Within LDA, strontium magnesium zinc silicide (SrMgZnSi2) in #131 is found to have a formation energy from the elements of -0.3 eV atom⁻¹.